{"compound": "Sc3Zn2Cd", "space_group": "P4/mmm, #123", "system": "in the unit cell of Sc3Zn2In", "method": "r2SCAN meta-GGA", "near-Fermi-level density of states (DOS, window half-width ≈ 0.2 eV) [states/eV per atom]": 0.793, "isotropically averaged Drude plasma energy [eV]": 3.804, "ħω_p,ab [eV]": 3.877, "Drude ħω_p (c-axis component) [eV]": 3.653, "product of resistivity and electron mean free path, averaged over directions [10⁻¹⁶ Ω m²]": 13.40, "basal-plane resistivity scaling figure of merit (ρ0λ) [10⁻¹⁶ Ω m²]": 13.27}
{"compound": "BeZnSe2", "space_group": "P-4m2, #115", "method": "DFT (PBEsol)", "static relative permittivity": 9}
{"compound": "Pt3Ag2", "space_group": "P-3m1, #164", "method": "WC", "near-Fermi-level density of states (DOS, window half-width ≈ 0.2 eV) [states/eV per atom]": 0.866}
{"compound": "ordered In0.5Al0.5P0.25Sb0.25As0.5", "space_group": "Pm, #6", "method": "r2SCAN+D4", "average volume per atom [Å3/atom]": 26}